First-principles data

According to vdW-DF2, L12 trinickel aluminide has a magnetic moment per atom of 0.2 μ_B/atom. As measured, Ni3Al (Pm-3m) has a saturation moment per atom of 0.0563 μB (magnetization measurement).
According to r2SCAN, Cd6MgMnS4Se4 (space group P2/m, monoclinic) has a magnetic moment per atom of 0.3 μ_B/atom.
At the PBEsol level, the (110) face of RbUAuSe3 (space group Cmcm, orthorhombic) (4.0 Å film) shows a magnetic moment per atom of 0.3 μ_B/atom.
At the PBEsol level, the (110) face of RhPtNi2 (space group P4mm, tetragonal) (7.5 Å film) (remark: doubtful) shows a magnetic moment per atom of 0.5 μ_B/atom.
At the r2SCAN-L level, MgTm (space group Pm-3m) shows a magnetic moment per atom of 0.7 μ_B/atom.
According to vdW-DF-cx, a (100)-oriented slab of Cs2MoOF5 (about 10 Å thick ({110} on the underlying cubic axes)) has a magnetic moment per atom of 0.1 μ_B/atom.
According to HSE06, a sheet of MnCr2O8 (space group P-3) (1 layer) has a magnetic moment per atom of 0.3 μ_B/atom.
At the r2SCAN level, Cr2Pd5Pt (space group I4/mmm) (remark: not the ground state) shows a magnetic moment per atom of 0.8 μ_B/atom.
According to LDA, Hf2WTiO8 (space group Imm2, orthorhombic) has a magnetic moment per atom of 0.1 μ_B/atom.
At the HISS level, FeCoNi6 (space group Cmcm) (remark: doubtful: the run may have ended in a false, metastable or unconverged electronic or spin state) shows a magnetic moment per atom of 1.2 μ_B/atom.
According to r2SCAN+D3(BJ)-ATM, the (110) surface of VNbO4 (space group C2/m) (7.3 Å film) has a magnetic moment per atom of 0.3 μ_B/atom.
According to HISS, ZrCo2Ni4 (space group I4/mmm, tetragonal) has a magnetic moment per atom of 0.7 μ_B/atom.
According to r2SCAN, the (110) face of rock-salt neptunium monotelluride (6.5 Å film) has a magnetic moment per atom of 2.4 μ_B/atom.
According to SOGGA, the (100) face of GdMn2Si2 (space group I4/mmm, tetragonal) (7.7 Å film) has a magnetic moment per atom of 2.2 μ_B/atom.
At the HISS level, the (110) face of Rh2NiAl (space group Fm-3m, cubic) (4.2 Å film) shows a magnetic moment per atom of 0.6 μ_B/atom.
At the PBEsol level, Fe7Co (space group I4/mmm, tetragonal) shows a magnetic moment per atom of 2.2 μ_B/atom.
At the PBEsol level, Ta2VO6 (space group P42/mnm) (remark: not the ground state) shows a magnetic moment per atom of 0.3 μ_B/atom.
At the HSE03 level, the (10-10) face of Mg2FeGa3 (space group P63/mmc, hexagonal) (4.5 Å film) shows a magnetic moment per atom of 0.5 μ_B/atom.
At the BEEF-vdW level, the (11-20) face of FeCo2 (space group P-3m1, trigonal) (7.9 Å film) shows a magnetic moment per atom of 2.1 μ_B/atom.
At the vdW-DF2 level, the (11-20) face of SrCrF6 (space group R-3m, rhombohedral) (7.1 Å film) shows a magnetic moment per atom of 0.2 μ_B/atom.
According to LDA, Co5Ag3 (space group Cmmm, orthorhombic) has a magnetic moment per atom of 1.0 μ_B/atom.
According to HSE06, the (100) face of GdRu4Sn6 (space group I-42m, tetragonal) (10.2 Å film) has a magnetic moment per atom of 0.8 μ_B/atom.
According to LDA, a sheet of MnGeS4 (space group C2/m) (1 layer) has a magnetic moment per atom of 0.5 μ_B/atom.
According to LDA, the (001) surface of Cr4SnS8 (space group F-43m) (5.0 Å film) has a magnetic moment per atom of 0.9 μ_B/atom.
At the HSE06 level, Nb2TiVS2O6 (space group Amm2) shows a magnetic moment per atom of 0.2 μ_B/atom.
According to r2SCAN, the (10-11) face of V6Fe7 (space group R-3m, rhombohedral) (3.9 Å film) (remark: doubtful) has a magnetic moment per atom of 1.2 μ_B/atom.
According to HISS, the (11-20) face of PtNi2Cu3 (space group P-6m2, hexagonal) (5.2 Å film) (remark: doubtful) has a magnetic moment per atom of 0.3 μ_B/atom.
According to HSE06, brucite-type H2CoO2 has a magnetic moment per atom of 0.6 μ_B/atom.
According to HSE06, the (11-20) surface of Mn2AuN (space group R-3m) (4.3 Å film) has a magnetic moment per atom of 2.0 μ_B/atom.
According to HSE12, VCrCl4I2 (space group C2/m, monoclinic) (remark: not the ground state) has a magnetic moment per atom of 0.6 μ_B/atom.
According to r2SCAN, DyRuAsO (space group P4/nmm) has a magnetic moment per atom of 1.2 μ_B/atom.
According to r2SCAN, the (100) surface of MnRu3 (space group Pmmn) (8.3 Å film) (remark: doubtful) has a magnetic moment per atom of 0.4 μ_B/atom.